Simulation summary

CrWO4 [Cmmm] was studied in r²SCAN, where its elongation of the equilibrium shape equals 1.3, its flatness of the equilibrium shape equals 1.08, its share of the equilibrium shape on its main form of face equals 42 %, its mean surface energy of the equilibrium shape equals 1.15 J/m², its formation energy of a 5 nm particle equals -2.207 eV per atom and its sphericity of the equilibrium shape equals 0.91.